When Sn segregated at the fcc Ir Σ5 (210)[001] symmetric tilt GB (occupying Ir lattice sites, 1.21 solutes per nm²) is calculated with r²SCAN + Landauer transport (remark: this method missed its lab check on pure metals' clean boundaries; may not be converged), the excess specific resistance relative to the clean boundary is 0.075 fΩ m², the AR is 0.530 fΩ m², the mean electron reflection probability is 52.1 % and the Landauer conductance divided by cross-sectional area is 0.9827 ×10¹⁵ S/m².
When Co at the Σ9 (114)[1-10] symmetric tilt grain boundary in fcc Cu (substituting for Cu, 3.69 solute atoms per nm²) is calculated with LDA + Landauer transport (remark: the same calculation in r2SCAN missed its lab check on pure metals' clean boundaries; a lower structure may exist; the solute hardly binds there; the solute's site lies off the boundary plane; the functionals differ widely on the added resistance; what a magnetic solute adds depends strongly on the functional; may not be converged), the excess specific resistance relative to the clean boundary is 0.178 fΩ m², the AR is 0.293 fΩ m², the mean electron reflection probability is 25.0 % and the Landauer conductance divided by cross-sectional area is 0.8528 ×10¹⁵ S/m².
When Cl occupying the Ru sublattice at the Σ9 (221)[1-10] symmetric tilt boundary of CsCl-structured RuAl (areal solute density 1.25 atoms/nm²) is calculated with LAK + Landauer transport (remark: the same calculation in r2SCAN missed its lab check on pure metals' clean boundaries; may not be converged), the excess specific resistance relative to the clean boundary is 0.349 fΩ m², the AR is 1.25 fΩ m², the mean electron reflection probability is 63.2 % and the Landauer conductance divided by cross-sectional area is 0.5059 ×10¹⁵ S/m².
When substitutional Cu on the Mo site at the (112)[1-10] symmetric tilt grain boundary of C11b MoSi2 (areal solute density 2.44 atoms/nm²) is calculated with PBEsol + Landauer transport (remark: the same calculation in r2SCAN missed its lab check on pure metals' clean boundaries; the functionals differ widely on the added resistance; may not be converged; sensitive to the cell, as the crystal has few channels), the excess specific resistance relative to the clean boundary is 3.2 fΩ m², the AR is 16.9 fΩ m², the mean electron reflection probability is 71.0 % and the Landauer conductance divided by cross-sectional area is 0.04192 ×10¹⁵ S/m².